## ordered NbNiGe₀.₅Si₀.₅ (Pmc2₁), (1 1 0) slab, 9.8 Å film
DFT-r2SCAN results
mean distance to the nearest neighbour: 2.382 Å
distance between the film's outermost nuclei: 8.626 Å
shortest distance between two atoms: 2.214 Å

## K2RuBr6 (C2/m), (110) surface, 11.7 Å film
v2-sregTM results
electron affinity: 5.65 eV

## TlGeI3 (Pnma), (010) surface, 8.6 Å film
DFT-HSE06 results
surface energy: 0.07 J/m2

## AuSn5Sb4 (I4/mmm)
DFT-r2SCAN results
lattice constant a: 4.286 Å
lattice constant c: 30.16 Å

## Au1 Pt1 (P4/nmm), neutral Au vacancy, 36-atom cell
MS-PBEl results
density of states within about 0.4 eV of the Fermi level: 0.917 states/eV per atom

## C3 N2 Zr6 (C2/m)
DFT-PBEsol results
density of states within about 0.4 eV of the Fermi level: 0.304 states/eV per atom

## Al2 Mo1 Ti3 (P3̄m1), (101̄0) slab, 7.7 Å film
DFT-r2SCAN results
density of states within about 0.2 eV of the Fermi level: 0.833 states/eV per atom

## In1 Rh2 Y2 (Immm), (0 1 0) slab, 8.7 Å film
DFT-r2SCAN results
work function: 3.69 eV

## C3 Ge5 Si4 Sn4 (P1), Ga-for-Si substitution (site 1 of 4), 1 in 8
r2SCAN+SOC results
density of states within about 0.4 eV of the Fermi level: 0.091 states/eV per atom

## Be1 I3 Rb1 (C2/m), (0 0 1) slab, 6.0 Å film
HISS results
theoretical band gap: 5.38 eV

## PrMn2Ge2 (I4/mmm), (100) surface, 3.9 Å film
DFT-PBEsol results
largest spin moment on one atom: 2.767 μB

## YZrGe (I4/mmm), (100) surface, 8.2 Å film
HSE12s results
theoretical band gap: 0.00 eV

## ordered W₀.₈Mo₀.₂S₂ (R3m), I-for-S substitution (site 5 of 10), 1 in 30
PET-MAD-S 1.6+D3(BJ) (machine-learned potential) results
substitution energy: 1.82 eV

## ordered In₀.₂₅Al₀.₇₅P₀.₂₅As₀.₇₅ (Pmm2), Zn-for-In substitution, 1 in 4
DFT-r2SCAN results
lattice constant a: 4.008 Å
lattice constant b: 4.011 Å
lattice constant c: 11.53 Å
mean distance from the doped site to its 4 nearest neighbours: 2.458 Å
change in volume per atom: -1.483 %

## Cs1 Li1 Pb1 Se2 (C2/m)
DFT-PBEsol results
hole mass (harmonic mean over directions): 1.596 m_e

## Ba2 Ga1 Sn6 (Fm3̄m), (1 1 0) slab, 10.8 Å film
DFT-HSE06 results
theoretical band gap: 0.00 eV

## ordered K₀.₅Na₀.₅MgP (P4mm), neutral Na antisite on the Mg site, 24-atom cell
DFT-r2SCAN results
theoretical widest gap near the Fermi level: 1.806 eV
theoretical gap between filled and empty levels: 0.000 eV

## Hf2NbWC4 (C2/m), (010) surface, 6.3 Å film
DFT-PBEsol results
surface energy: 3.40 J/m2

## B2 Ba2 O6 Sr1 (C2/m), (1 0 0) slab, 8.5 Å film
DFT-r2SCAN results
surface energy: 0.87 J/m2

## Cu3Si (Pmmn), Fe substituting for Cu (site 1 of 2), 1 in 24
DFT-PBEsol results
density of states within about 0.4 eV of the Fermi level: 0.312 states/eV per atom
spin polarisation near the Fermi level: -8.80 %
net spin moment of the cell: 1.303 μB
largest spin moment on one atom: 1.432 μB

## As1 Mo3 P2 (R32)
DFT-HSE06 results
remark: doubtful: it includes the strain energy of another functional's geometry
energy of formation: -0.58 eV/atom

## Al4 In2 N3 P3 (P1), Sn-for-In substitution (site 1 of 2), 1 in 4
DFT (LDA) results
remark: doubtful: it includes the strain energy of another functional's geometry
substitution energy: 0.56 eV

## Al1 Lu1 Mg1 O4 (R3m), neutral Mg antisite on the Al site, 28-atom cell
DFT-r2SCAN results
net spin moment of the cell: 1 μB
largest spin moment on one atom: 0.093 μB

## hexagonal Sb₂Te, Mn-for-Sb substitution (site 3 of 3), 1 in 24
r2SCAN+rVV10 results
lattice constant a: 4.279 Å
lattice constant c: 17.68 Å
mean distance from the doped site to its 3 nearest neighbours: 2.809 Å
change in volume per atom: -2.126 %

## WSe3 (Cmcm)
rSCAN results
density of states within about 0.4 eV of the Fermi level: 0.414 states/eV per atom

## ordered HgSn₀.₅Ge₀.₅As₁.₅P₀.₅ (P1)
BEEF-vdW results
volume: 27.9 Å³/atom

## S4 Sn1 Zn3 (P4̄3m)
DFT-PBEsol results
energy of formation: -0.55 eV/atom

## C3 Ga1 V4 (P6₃/mmc), B-for-C substitution (site 1 of 2), 16.7% B
DFT-r2SCAN results
lattice constant a: 2.924 Å
lattice constant c: 22.53 Å
mean distance from the doped site to its 6 nearest neighbours: 2.120 Å
change in volume per atom: 0.879 %

## ordered RuGe₀.₅Si₀.₅ (Fm3̄m), (1 1 0) slab, 6.3 Å film
r2SCAN+SOC results
surface energy: 1.51 J/m2

## ordered La₂S₀.₅Se₂.₅ (Immm), neutral La vacancy (next to 6 Se), 30-atom cell
mBJ results
remark: doubtful
net spin moment of the cell: 1 μB

## In4 Pd1 Sr1 (P2₁/m), Ni-for-Pd substitution, 1 in 4
DFT-r2SCAN results
substitution energy: 0.96 eV

## η-Ti₄Cu₂O, Sn-for-Ti substitution (16-fold site), 1 in 16
DFT-PBEsol results
density of states within about 0.4 eV of the Fermi level: 0.816 states/eV per atom
net spin moment of the cell: 0.000 μB
largest spin moment on one atom: 0.000 μB